Simulation summary

At the a collision-limit estimate on r2SCAN-D4//PBE0-D3(BJ) with Lindemann falloff level, the gas-phase reaction Zn(N(CH3)2)(C2H5) → Zn(C2H5) + N(CH3)2 (remark: not checked against measurements) shows a lg(k_upper / s⁻¹) at 300 °C, 100 Pa of N2 of -5.1.
At the a collision-limit estimate on ωB97M-V//PBE0-D3(BJ) with Lindemann falloff level, the gas-phase reaction cyclo[CH2CH2CH2CH2CHCH] → cyclo[CH2CH2CHCH2CHCH] + H (remark: not checked against measurements) shows a lg(k_upper / s⁻¹) at 300 °C, 100 Pa of N2 of -19.8.
At the a collision-limit estimate on r2SCAN-D4//PBE0-D3(BJ) with Lindemann falloff level, the gas-phase reaction Hhfac → CF3C(OH)CHCO + CF3 (Hhfac: hexafluoroacetylacetone (enol), hfac: hexafluoroacetylacetonate) (remark: not checked against measurements) shows a lg(k_upper / s⁻¹) at 300 °C, 100 Pa of N2 of -10.6.
According to a collision-limit estimate on PBE0-D3(BJ) with Lindemann falloff, the gas-phase reaction CH3CCC(CH3)O → CH3CCCO + CH3 (remark: not checked against measurements) has a lg(k_upper / s⁻¹) at 300 °C, 100 Pa of N2 of -12.0.
At the a collision-limit estimate on CCSD(T)//PBE0-D3(BJ) with Lindemann falloff level, the gas-phase reaction Al(iPr-amd)(CH3)2 → Al(CH3)2 + iPr-amd (iPr-amd: N,N'-diisopropylacetamidinate) (remark: not checked against measurements) shows a lg(k_upper / s⁻¹) at 300 °C, 100 Pa of N2 of -26.2.
According to a collision-limit estimate on PBE0-D3(BJ) with Lindemann falloff, the gas-phase reaction Al(CH3)Br2 → AlBr2 + CH3 (remark: not checked against measurements) has a lg(k_upper / s⁻¹) at 300 °C, 100 Pa of N2 of -12.5.
At the a collision-limit estimate on r2SCAN-D4//PBE0-D3(BJ) with Lindemann falloff level, the gas-phase reaction CH3CH(CH3)NCCHNC(CH3)CH3 → CH3C(CH3)NCH + CH3CH(CH3)NC (remark: not checked against measurements) shows a lg(k_upper / s⁻¹) at 300 °C, 100 Pa of N2 of 1.5.
According to a collision-limit estimate on PBE0-D3(BJ) with Lindemann falloff, the gas-phase reaction PtO → Pt + O (remark: not checked against measurements; spin-orbit coupling is treated only roughly; a ground state's spin is unsure) has a lg(k_upper / s⁻¹) at 300 °C, 100 Pa of N2 of -24.5.
According to a collision-limit estimate on CCSD(T)//PBE0-D3(BJ) with Lindemann falloff, the gas-phase reaction AlH2(dmap) → AlH2(CH3NCH2CH(CH3)O) + CH3 (dmap: 1-dimethylamino-2-propoxide) (remark: not checked against measurements) has a lg(k_upper / s⁻¹) at 300 °C, 100 Pa of N2 of -10.4.
At the a collision-limit estimate on PBE0-D3(BJ) with Lindemann falloff level, the gas-phase reaction RuOF4 → RuF4 + O (remark: not checked against measurements; the products need a change of spin) shows a lg(k_upper / s⁻¹) at 300 °C, 100 Pa of N2 of -11.1.
According to a collision-limit estimate on PBE0-D3(BJ) with Lindemann falloff, the gas-phase reaction WO2Br2 → WOBr2 + O (remark: not checked against measurements; a ground state's spin is unsure) has a lg(k_upper / s⁻¹) at 300 °C, 100 Pa of N2 of -42.0.
According to a collision-limit estimate on PBE0-D3(BJ) with Lindemann falloff, the gas-phase reaction Mo((CH3)3CN)2(N(CH3)2)2 → Mo((CH3)3CN)2(N(CH3)2) + N(CH3)2 (remark: not checked against measurements) has a lg(k_upper / s⁻¹) at 300 °C, 100 Pa of N2 of -7.2.
According to a collision-limit estimate on PBE0-D3(BJ) with Lindemann falloff, the gas-phase reaction WOCl → WCl + O (remark: not checked against measurements) has a lg(k_upper / s⁻¹) at 300 °C, 100 Pa of N2 of -53.5.
At the a collision-limit estimate on r2SCAN-D4//PBE0-D3(BJ) with Lindemann falloff level, the gas-phase reaction CH3CH2CH2CH3 → 2 C2H5 (remark: not checked against measurements) shows a lg(k_upper / s⁻¹) at 300 °C, 100 Pa of N2 of -9.0.
According to a collision-limit estimate on PBE0-D3(BJ) with Lindemann falloff, the gas-phase reaction Mo(PhEt)2 → Mo(cyclo[C(CH2)CHCHCHCHCH])(PhEt) + CH3 (PhEt: ethylbenzene) (remark: not checked against measurements) has a lg(k_upper / s⁻¹) at 300 °C, 100 Pa of N2 of -8.4.
At the transition-state theory on ωB97M(2)//PBE0-D3(BJ) with Lindemann falloff level, the gas-phase reaction Zr(N(CH3)2)4 → Zr(CH3NCH2)(N(CH3)2)2 + HN(CH3)2 (remark: the same calculation in ωB97M-V missed its lab check on main-group rates; the saddle lies below the separated products) shows a lg(k_upper / s⁻¹) at 300 °C, 100 Pa of N2 of -2.7.
At the a collision-limit estimate on PBE0-D3(BJ) with Lindemann falloff level, the gas-phase reaction WBr4 → WBr3 + Br (remark: not checked against measurements) shows a lg(k_upper / s⁻¹) at 300 °C, 100 Pa of N2 of -12.3.
At the a collision-limit estimate on CCSD(T)//PBE0-D3(BJ) with Lindemann falloff level, the gas-phase reaction Al(CH3CH(CH2)CH3)2Br → Al(CH3CH(CH2)CH3)2 + Br (remark: not checked against measurements) shows a lg(k_upper / s⁻¹) at 300 °C, 100 Pa of N2 of -24.0.
At the a collision-limit estimate on PBE0-D3(BJ) with Lindemann falloff level, the gas-phase reaction SiBr2(CH3)2 → SiBr2CH3 + CH3 (remark: not checked against measurements) shows a lg(k_upper / s⁻¹) at 300 °C, 100 Pa of N2 of -14.6.
At the a collision-limit estimate on ωB97M-V//PBE0-D3(BJ) with Lindemann falloff level, the gas-phase reaction Al(MeCp)Cl2 → AlCl2 + MeCp (remark: not checked against measurements) shows a lg(k_upper / s⁻¹) at 300 °C, 100 Pa of N2 of -11.3.
At the transition-state theory on r2SCAN-D4//PBE0-D3(BJ) with Lindemann falloff level, the gas-phase reaction Al(iPr-amd)Cl2 → Al(CH3)Cl2 + CH3CH(CH3)NC(CH3)NCHCH3 (iPr-amd: N,N'-diisopropylacetamidinate) (remark: the same calculation in ωB97M-V missed its lab check on main-group rates; the saddle lies below the separated products; a bond opens before this saddle, over an unknown barrier) shows a lg(k_upper / s⁻¹) at 300 °C, 100 Pa of N2 of -9.3.
According to a collision-limit estimate on ωB97M(2)//PBE0-D3(BJ) with Lindemann falloff, the gas-phase reaction WOF4 → WF4 + O (remark: not checked against measurements; the products need a change of spin) has a lg(k_upper / s⁻¹) at 300 °C, 100 Pa of N2 of -45.5.
At the a collision-limit estimate on CCSD(T)//PBE0-D3(BJ) with Lindemann falloff level, the gas-phase reaction cyclo[CH2CH2CH2CH2CH2CH2CHCH] → cyclo[CH2CH2CH2CHCH2CH2CHCH] + H (remark: not checked against measurements) shows a lg(k_upper / s⁻¹) at 300 °C, 100 Pa of N2 of -18.0.
At the a collision-limit estimate on r2SCAN-D4//PBE0-D3(BJ) with Lindemann falloff level, the gas-phase reaction SiH3N(C(CH3)(NCH3))(CH3) → SiH3N(C(CH3)(N))(CH3) + CH3 (remark: not checked against measurements) shows a lg(k_upper / s⁻¹) at 300 °C, 100 Pa of N2 of -8.5.
At the a collision-limit estimate on CCSD(T)//PBE0-D3(BJ) with Lindemann falloff level, the gas-phase reaction CF2CO → CF2 + CO (remark: not checked against measurements) shows a lg(k_upper / s⁻¹) at 300 °C, 100 Pa of N2 of 6.9.
At the a collision-limit estimate on PBE0-D3(BJ) with Lindemann falloff level, the gas-phase reaction CH3CH2OH → CH2OH + CH3 (remark: not checked against measurements) shows a lg(k_upper / s⁻¹) at 300 °C, 100 Pa of N2 of -13.9.
At the transition-state theory on PBE0-D3(BJ) with Lindemann falloff level, the gas-phase reaction Al(CH3)ClF → AlF + CH3Cl (remark: the same calculation in ωB97M-V missed its lab check on main-group rates; a bond opens before this saddle, over an unknown barrier) shows a lg(k_upper / s⁻¹) at 300 °C, 100 Pa of N2 of -24.7.
According to a collision-limit estimate on PBE0-D3(BJ) with Lindemann falloff, the gas-phase reaction Ni(CH2CHCH2)2 → Ni(CH2CHCH2) + CH2CHCH2 (remark: not checked against measurements) has a lg(k_upper / s⁻¹) at 300 °C, 100 Pa of N2 of -8.7.
According to a collision-limit estimate on r2SCAN-D4//PBE0-D3(BJ) with Lindemann falloff, the gas-phase reaction Al(CH3CH(CH2)CH3)2(Me-amd) → Al(CH3CH(CH2)CH3)(Me-amd) + CH3CH(CH2)CH3 (Me-amd: N,N'-dimethylacetamidinate) (remark: not checked against measurements) has a lg(k_upper / s⁻¹) at 300 °C, 100 Pa of N2 of -7.4.
According to a collision-limit estimate on PBE0-D3(BJ) with Lindemann falloff, the gas-phase reaction SiBrI3 → SiI3 + Br (remark: not checked against measurements) has a lg(k_upper / s⁻¹) at 300 °C, 100 Pa of N2 of -14.4.
At the a collision-limit estimate on CCSD(T)//PBE0-D3(BJ) with Lindemann falloff level, the gas-phase reaction Ru(tmm)(CO)3 → Ru(CO)3 + tmm (tmm: trimethylenemethane) (remark: not checked against measurements; a species has a lower, rearranged form; the products need a change of spin) shows a lg(k_upper / s⁻¹) at 300 °C, 100 Pa of N2 of -20.7.
According to a collision-limit estimate on CCSD(T)//PBE0-D3(BJ) with Lindemann falloff, the gas-phase reaction CHCNH2 → CHCNH + H (remark: not checked against measurements) has a lg(k_upper / s⁻¹) at 300 °C, 100 Pa of N2 of -17.6.